Calculated properties

With DFT-r2SCAN, we obtain for the nitrogen-vacancy pair (N_O–V_Al) in rhombohedral LaAlO₃ an E(d = 4.14 Å) − E(nearest pair) for q = -4 (lowest found) of -0.63 eV, an E(d = 4.34 Å) − E(nearest pair) for q = -4 (lowest found) of -0.65 eV and an E(d = 4.35 Å) − E(nearest pair) for q = -4 (lowest found) of -0.64 eV.
With r²SCAN+rVV10, we obtain for the (013) surface of La4C2Br5 (Immm) (ending in Br (out of LaBr2) over La (out of La2Br), LaBr (out of LaBr2) and C and, on the other side, ending in Br (out of LaBr2) over LaBr (out of La2Br), LaBr (out of LaBr2) and C) a γ_avg of 0.43 J/m² and a mean direction-averaged surface stress (tensile positive) of 0.0 N/m.
Calculations on the (101) surface of NbVO5 (Pnma) (ending in O over 2 O and V) with DFT-r2SCAN yield a surface energy of 0.87 J/m².
With DD-RSH-CAM, we obtain for a copper monovacancy (V_Cu) in Cu₂MgSiTe₄ (I4̄2m, #121) an E(-1/0) - E_VBM of 0.07 eV and an E_CBM - E(-1/0) of 1.75 eV.
With r²SCAN with HSE06 band edges, we obtain for a sulfur monovacancy (V_S) in Mg₂CdS₃ (Fdd2, #43) (16b (0.01, 0.08, 0.88)) (remark: further charges may be stable) an E(0/+2) - E_VBM of 1.75 eV and an E_CBM - E(0/+2) of 1.82 eV.
Calculations on the fluorine-hafnium pair (F_O–Hf_Al) in θ-Al₂O₃ with PBE0 yield a metastable E(+1/+2) - E_VBM of 5.29 eV and a metastable E(0/+1) - E_VBM of 5.16 eV.
With r²SCAN+rVV10, we obtain for Sr2CoRhSi2 (P-4m2) an average volume per atom of 23.5 Å³ per atom.
Calculations on a substitutional fluorine impurity at the sulfur site (F_S) in Cu₄CdZnSn₂S₈ (P4̄2m, #111) (4n position, fractional coordinates 0.26, 0.26, 0.14) with r²SCAN with HSE06 band edges yield an E(-1/+1) - E_VBM of 0.76 eV and an E_CBM - E(-1/+1) of 0.37 eV.
Calculations on a (001)-oriented GdY₁₅O₂₄ surface (C2, #5) (terminated by YO₃ over GdY, from the bulk band edges) with DFT-HSE06 yield an ionization potential of 5.72 eV.
Calculations on a (111)-oriented Y₂TiVO₆ surface (P2₁/c, #14) (terminated by 3 O over O) with r²SCAN+U yield a surface energy of 1.44 J/m².
With DFT-r2SCAN, we obtain for a (112)-oriented Fe₂Co₃Ni₂ surface (C2/m, #12) (terminated by Fe₂Co₃Ni₂ over Fe₂Co₃Ni₂) a local magnetic moment of the topmost Co atoms of 1.95 Bohr magnetons, a local magnetic moment of the topmost Fe atoms of 3.13 Bohr magnetons and a local magnetic moment of the topmost Ni atoms of 0.81 Bohr magnetons.
With r²SCAN+rVV10 with HSE06 band edges, we obtain for a substitutional scandium impurity at the magnesium site (Sc_Mg) in wurtzite MgTe (defect formation energy minimized over growth conditions) a formation energy (charge +1, Fermi level at VBM) of -1.07 eV, a formation energy (charge 0, Fermi level at VBM) of 1.38 eV, a formation energy (charge -1, Fermi level at VBM) of 4.87 eV and a formation energy (charge -2, Fermi level at VBM) of 8.52 eV.